Calculated properties

reaction Si2H6* → 2 SiH3* on Ru(10-15) precovered with 2.4 Me-amd per nm², 1.69 nm² cell, Me-amd: N,N'-dimethylacetamidinate by harmonic transition-state theory on r2SCAN+rVV10//rev-vdW-DF2 (remark: the same calculation in rev-vdW-DF2 missed its lab check on clean surfaces' barriers; an adsorbed state may be short-lived; the barrier may be far too high, as the path may not begin at the reactant's lowest pose; only an estimate, as no saddle converged) => log10 of the backward rate constant in s⁻¹ (300 °C, per site at unit coverages) 1.4
N<sub>2</sub>H<sub>4</sub>(ads) → NH<sub>2</sub>NH(ads) + H(ads) on Mo(321) at a (CH<sub>3</sub>)<sub>3</sub>CN precoverage of 3.0 nm⁻², A = 1.67 nm² by harmonic transition-state theory on optB88-vdW//rev-vdW-DF2 (remark: the same calculation in rev-vdW-DF2 missed its lab check on clean surfaces' barriers; the layer rearranges into a lower form than its reference; the layer has a lower arrangement that the search missed; the search may have missed a lower arrangement of the layer) => log10 of the backward rate constant in s⁻¹ (300 °C, per site at unit coverages) -0.9
reaction RhCp(CO)2* + O* → RhCp(CO)* + CO2* on Rh(111) by harmonic transition-state theory on r2SCAN+rVV10//rev-vdW-DF2 (remark: the same calculation in rev-vdW-DF2 missed its lab check on barriers; an adsorbate's ring lies on the surface, and has nearly left its metal; a lower path, on which other bonds change too, may exist; the slab's lower magnetic state isn't used) => log10 of the backward rate constant in s⁻¹ (300 °C, per site at unit coverages) 2.1
surface reaction Si<sub>3</sub>H<sub>8</sub>(a) → SiH<sub>3</sub>SiH<sub>2</sub>(a) + SiH<sub>3</sub>(a) on NiSi(010) terminated by both Ni and Si atoms (cell with b < a < c) by harmonic transition-state theory on r2SCAN+rVV10//rev-vdW-DF2 (remark: the same calculation in rev-vdW-DF2 missed its lab check on barriers; a pose with a barely broken bond is lower) => log10 of the backward rate constant in s⁻¹ (300 °C, per site at unit coverages) -2.8
H<sub>2</sub>O<sub>2</sub>(ads) → OOH(ads) + H(ads) on Ir(111) at a CO precoverage of 7.8 nm⁻², A = 1.03 nm² by harmonic transition-state theory on optB88-vdW//rev-vdW-DF2 (remark: the same calculation in rev-vdW-DF2 missed its lab check on clean surfaces' barriers; the layer rearranges into a higher form than its reference, and a lower one may exist; an adsorbed state may be short-lived) => log10 of the backward rate constant in s⁻¹ (300 °C, per site at unit coverages) 9.7